## zinc aluminate spinel (Fd-3m), platinum substitutional on aluminum (Pt_Al), substituted fraction x = 1/8
r²SCAN+rVV10 results
total magnetic moment per cell: 1 Bohr magnetons
largest local magnetic moment (spin contribution): 0.543 Bohr magnetons

## Y2VO5 (C2/c)
PBEsol+U results
largest local magnetic moment (spin contribution): 0.941 Bohr magnetons

## LaRhGa4SiGe (P4mm)
hybrid DFT (HSE06) results
bulk modulus K: 97 GPa

## ThAu2In, (110)-oriented film, approximately 12 Å thick
DFT (r2SCAN) results
work function: 4.01 eV